{"compound": "CaBa3Se4", "space_group": "Pm-3m", "method": "r2SCAN meta-GGA", "m_h* (harmonic average over directions) [mₑ]": 0.499, "E_mix (ref. BaSe and CaSe, both Fm-3m) [meV/atom]": 74.11}
{"compound": "NaIn3Sb2Te2", "space_group": "P-4m2", "method": "HLE17", "m_h* (harmonic average over directions) [mₑ]": 0.206}
{"compound": "SrNa2I4", "space_group": "C2/m", "method": "r2SCAN meta-GGA", "m_h* (harmonic average over directions) [mₑ]": 1.965}
{"compound": "Sn3In3SrBa2H3", "space_group": "R3", "method": "SCAN", "m_h* (harmonic average over directions) [mₑ]": 0.055}
{"compound": "GaAl2InSc2N6", "space_group": "Pm", "method": "r2SCAN meta-GGA", "remark": "doubtful", "m_h* (harmonic average over directions) [mₑ]": 0.593}
{"compound": "ScInAg2O4", "space_group": "P-3m1", "method": "r2SCAN meta-GGA", "remark": "doubtful", "m_h* (harmonic average over directions) [mₑ]": 0.775}
{"compound": "Zn4MgS4Te", "space_group": "R3m", "method": "DFT-LDA", "remark": "doubtful: the gap is so narrow that the bands may be inverted", "m_h* (harmonic average over directions) [mₑ]": 0.263}
{"compound": "ZnAg2SiS3Se", "space_group": "Cm", "method": "DFT-LDA", "remark": "doubtful", "m_h* (harmonic average over directions) [mₑ]": 0.775}
{"compound": "Cu2AgAl3S6", "space_group": "C2", "method": "r2SCAN+D3(BJ)-ATM", "m_h* (harmonic average over directions) [mₑ]": 0.729}
{"compound": "Sc2In2YN5", "space_group": "R3m", "method": "r2SCAN meta-GGA", "m_h* (harmonic average over directions) [mₑ]": 0.431}
{"compound": "CsSiH2", "space_group": "C2", "method": "r2SCAN+D4", "remark": "doubtful", "m_h* (harmonic average over directions) [mₑ]": 4.081}
{"compound": "AlInSe2", "space_group": "Cc", "method": "DFT-LDA", "m_h* (harmonic average over directions) [mₑ]": 0.517}
{"compound": "BeK2Rb2As2", "space_group": "R-3m", "method": "HISS", "remark": "doubtful", "m_h* (harmonic average over directions) [mₑ]": 1.754}
{"compound": "GaInZnTe3S", "space_group": "P1", "method": "r2SCAN meta-GGA", "remark": "doubtful", "m_h* (harmonic average over directions) [mₑ]": 0.315}
{"compound": "HfZrRh2P2", "space_group": "R3m", "method": "r2SCAN meta-GGA", "m_h* (harmonic average over directions) [mₑ]": 0.325}
{"compound": "CsYCdBr6", "space_group": "P312", "method": "r2SCAN+SOC", "remark": "doubtful", "m_h* (harmonic average over directions) [mₑ]": 2.149}